HSE06 gives a hydrogen–lithium defect pair (H_i–Li_Al) in aluminium nitride (AlN) (charge 0, spin 1/2, about Cs symmetry, nucleus: N with 4 Al at 1.88 to 1.90 Å, 2.9 Å from the atom with the most spin, mean of 2 alike) a ¹⁴N HFC principal value Aii (lowest in magnitude) of 0.27 MHz, a principal component of A(¹⁴N) with the second-largest magnitude of 0.28 MHz, a ¹⁴N hyperfine A-tensor eigenvalue with the largest absolute value of 7.95 MHz and a core contribution to A_iso(¹⁴N) of -2.39 MHz.